Calculated properties

Formula, Case, Theory, Remark, Result
Si dangling bond (backed by two N and one O) with B in place of the Si near the interface of Si4O5N2 on Si(001), 1.9 Å into the amorphous Si4O5N2 from interface 1, HISS, one site in one model; not checked against measurements, passivation reaction energy (negative if exothermic) exchanging atoms with α-rhombohedral B and Si (Fermi level at mid-gap of Si) 0.00 eV
Si dangling bond (backed by two Ge and one O) with B in place of the Si near the interface of HfO2/SiO2 on Si0.75Ge0.25(001) strained to Si, "0.4 Å into the Si0.75Ge0.25 from interface 4, the lower (001) face of Si0.75Ge0.25 against SiO2", HSE06, one site in one model; not checked against measurements, passivation reaction energy (negative if exothermic) exchanging atoms with α-rhombohedral B and Si (Fermi level at mid-gap of Si0.75Ge0.25) -0.40 eV
Si dangling bond (backed by three O) with B in place of the Si near the interface of SiO2 on Si(110), 4.3 Å into the amorphous SiO2 from interface 2, HISS, one site in one model; not checked against measurements, passivation reaction energy (negative if exothermic) exchanging atoms with α-rhombohedral B and Si (Fermi level at mid-gap of Si) -1.36 eV